Simulation summary

Compound	System	Theory	Remark	Result
reaction cyclo[CH2CH2CH2CH2CH]* → cyclo[CH2CH2CH2CHCH]* + H* on Mo/N-terminated β-Mo2N(001)	-	r²SCAN+rVV10//rev-vdW-DF2	the same calculation in rev-vdW-DF2 missed its lab check	forward barrier E_a,fwd, referenced to the adsorbed reactant 0.47 eV
decomposition of surface-bound CH3C(O)CHCHCHCH to surface-bound CH2C(O)CHCHCHCH and hydrogen adatom on Pt(111)	-	rev-vdW-DF2	this method missed its lab check	forward barrier E_a,fwd, referenced to the adsorbed reactant 0.84 eV
decomposition of surface-bound H2O to surface-bound OH and hydrogen adatom on Rh(100)	-	rev-vdW-DF2	this method missed its lab check	forward barrier E_a,fwd, referenced to the adsorbed reactant 0.62 eV; transition-state level on the energy profile, with the gas-phase reactant as zero 0.10 eV
surface reaction SiH(CH3)3* → Si(CH3)3* + H* over Ru(0001) at a Me-amd coverage of 3.1 per nm²	1.59 nm² cell, Me-amd: N,N'-dimethylacetamidinate	RPBE//rev-vdW-DF2	the barrier may be too high, as the path starts above the reactants' lowest state; the reactant is unbound in this method, so this means little	forward barrier E_a,fwd, referenced to the adsorbed reactant 2.89 eV
reaction Cu(hfac)(cod)* → Cu(cyclo[CCH2CH2CHCHCH2CH2CH])(hfac)* + H* on Al-terminated θ-CuAl2(001)	cod: 1,5-cyclooctadiene, hfac: hexafluoroacetylacetonate	r²SCAN+rVV10//rev-vdW-DF2	the same calculation in rev-vdW-DF2 missed its lab check; a bond is so stretched that an adsorbate may be little more than its pieces; a lower path, on which other bonds change too, may exist; it probably has a faster way to split	forward barrier E_a,fwd, referenced to the adsorbed reactant 1.46 eV
reaction Ni(dmap)2* → Ni(CH3N(CH3)CHCH(CH3)O)(dmap)* + H* on Ni/Si-terminated NiSi(111) precovered with 2.6 H per nm²	1.54 nm² cell, dmap: 1-dimethylamino-2-propoxide	rev-vdW-DF2	this method missed its lab check on clean surfaces' barriers; further bonds break past the saddle	forward barrier E_a,fwd, referenced to the adsorbed reactant 2.11 eV; transition-state level on the energy profile, with the gas-phase reactant as zero -1.88 eV
reaction MoO2(acac)2* → MoO2(acac)* + acac* on Mo(321) precovered with 5.4 CO per nm²	1.67 nm² cell, acac: acetylacetonate	RPBE//rev-vdW-DF2	the surface itself rearranges; the layer rearranges into a higher form than its reference, and a lower one may exist; DFT didn't follow the whole path	forward barrier E_a,fwd, referenced to the adsorbed reactant 0.84 eV; transition-state level on the energy profile, with the gas-phase reactant as zero -0.33 eV
the reaction OCHCH2CO* → CHCH2CO* + O* on Ir(100)	-	rev-vdW-DF2	this method missed its lab check	forward barrier E_a,fwd, referenced to the adsorbed reactant 0.62 eV
H transfer from adsorbed C2H5 to the Mo/Si-terminated tetragonal MoSi2(110) surface to give C2H4* and H*	-	optB88-vdW//rev-vdW-DF2	the same calculation in rev-vdW-DF2 missed its lab check	forward barrier E_a,fwd, referenced to the adsorbed reactant 0.68 eV
the reaction SiH4* → SiH3* + H* on Si-terminated Mo3Si(110) precovered with 8.9 Si per nm²	1.35 nm² cell	r²SCAN+rVV10//rev-vdW-DF2	the same calculation in rev-vdW-DF2 missed its lab check on clean surfaces' barriers	forward barrier E_a,fwd, referenced to the adsorbed reactant 0.43 eV; activation barrier for the back reaction starting from separately adsorbed products 1.59 eV; transition-state level on the energy profile, with the gas-phase reactant as zero 0.16 eV
reaction CH2CHCH2* → CH2CHCH* + H* on Ni-terminated δ-Ni2Si(100) (axes b < a < c) precovered with 5.7 SiCl per nm²	supercell area of 1.05 nm²	optB88-vdW//rev-vdW-DF2	the same calculation in rev-vdW-DF2 missed its lab check on clean surfaces' barriers; the layer rearranges into a higher form than its reference, and a lower one may exist	forward barrier E_a,fwd, referenced to the adsorbed reactant 1.46 eV; activation barrier for the back reaction starting from separately adsorbed products 0.96 eV; ΔE_TS relative to the clean surface (gas-phase reference for both) 0.84 eV
CH2NCH2(ads) → CH2NCH(ads) + H(ads) on Al/Cu-terminated η2-CuAl(001) in the b < c < a axis setting	-	RPBE//rev-vdW-DF2	only an estimate, as no saddle converged	forward barrier E_a,fwd, referenced to the adsorbed reactant 1.05 eV